- SbGaSe2Te in Cm: r²SCAN+D3(BJ) mean spacing of the layers 9.581 Å
- Ba4Zr2HfTiO12 in I4mm, point defect N_{O} (site 5 of 5), doped with 4.17% nitrogen: mBJ net spin moment of the cell 1 μB, largest spin moment on one atom 0.548 μB